{"compound": "Al2As4Ba2Ca", "space_group": "C2/m, no. 12", "system": "substitutional O on the As site, 4i site at (0.47, 0, 0.25), under the growth conditions most favorable for the defect", "method": "r2SCAN+rVV10 with HSE06 band edges", "ΔE_f(q = +1) with the Fermi energy at the VBM [eV]": 0.70, "ΔE_f(q = 0) with the Fermi energy at the VBM [eV]": 1.52}
{"compound": "alpha-GeTe", "space_group": "R3m, no. 160", "system": "substitutional Re on the Ge site, growth conditions giving the lowest defect formation energy", "method": "r2SCAN+rVV10 with HSE06 band edges", "ΔE_f(q = +2) with the Fermi energy at the VBM [eV]": 2.48, "ΔE_f(q = +1) with the Fermi energy at the VBM [eV]": 2.69, "ΔE_f(q = 0) with the Fermi energy at the VBM [eV]": 2.98, "ΔE_f(q = -1) with the Fermi energy at the VBM [eV]": 3.45}